{"formula": "SrKI3", "sg": "Cmcm", "case": "at 2 GPa", "xc": "PBEsol", "lowest zone-centre optic mode frequency (negative when imaginary) [1/cm]": 20.55, "orientationally averaged electronic relative permittivity ε_r,∞": 3.804, "long-wavelength index of refraction (isotropic average)": 1.950}
{"formula": "WNbHfC2", "sg": "R3m", "xc": "SevenNet-0 (machine-learned potential)", "lowest zone-centre optic mode frequency (negative when imaginary) [1/cm]": 93.04}
{"formula": "Rb2TeSOF4", "sg": "Cm", "xc": "r2SCAN", "lowest zone-centre optic mode frequency (negative when imaginary) [1/cm]": 51.70, "orientationally averaged electronic relative permittivity ε_r,∞": 2.497, "long-wavelength index of refraction (isotropic average)": 1.580}
{"formula": "HfSeTe", "sg": "P3m1", "case": "+2.4% uniaxial strain along [11-20]", "xc": "rVV10", "lowest zone-centre optic mode frequency (negative when imaginary) [1/cm]": 16.91}
{"formula": "AuKH2", "sg": "Immm", "xc": "HSE06", "lowest zone-centre optic mode frequency (negative when imaginary) [1/cm]": -50.75}
{"formula": "BiLuO4", "sg": "P2/c", "xc": "r2SCAN", "lowest zone-centre optic mode frequency (negative when imaginary) [1/cm]": 33.29}
{"formula": "AgAlSe2", "sg": "P3m1", "xc": "HSE06", "lowest zone-centre optic mode frequency (negative when imaginary) [1/cm]": 39.57}
{"formula": "Ag2CdSiSe3Te", "sg": "Cm", "case": "+3% biaxial strain in the (100) plane", "xc": "HSE06", "lowest zone-centre optic mode frequency (negative when imaginary) [1/cm]": 31.14}
{"formula": "ilmenite-type ZnSiO3", "case": "-0.75% [1-100] uniaxial strain", "xc": "PBEsol", "lowest zone-centre optic mode frequency (negative when imaginary) [1/cm]": 141.7}
{"formula": "Ni2Pd3Mg", "sg": "P-3m1", "xc": "r2SCAN", "lowest zone-centre optic mode frequency (negative when imaginary) [1/cm]": 86.42}
{"formula": "GaAl6As7", "sg": "I-4m2", "xc": "PBEsol", "lowest zone-centre optic mode frequency (negative when imaginary) [1/cm]": 51.96, "orientationally averaged electronic relative permittivity ε_r,∞": 10.01, "orientation-averaged phonon thermal conductivity at 300 K [W m⁻¹ K⁻¹]": 38.87, "κ_lat ⊥ c at 300 K [W m⁻¹ K⁻¹]": 45.06, "lattice thermal conductivity (κ_xx + κ_yy + κ_zz)/3 at 300 K with one isotope per element [W m⁻¹ K⁻¹]": 39.05, "long-wavelength index of refraction (isotropic average)": 3.164}
{"formula": "ZnRh2TiLa", "sg": "I-4m2", "case": "lattice fixed to that of LaTiPt2Zn", "xc": "HSE06", "lowest zone-centre optic mode frequency (negative when imaginary) [1/cm]": 73.31}